Simulation summary

crystal; space group; theory; remark; energy of mixing from Ca3Cu3As2Sb and Ca3Cu3P2Sb in the P-62m structure [meV/atom]
Ca3Cu3AsPSb; P-62c, #190; DFT (PBEsol); -; 1.088
Ca6Cu6AsP3Sb2; P-6, #174; hybrid DFT (HSE06); doubtful: it includes the strain energy of another functional's geometry; 0.628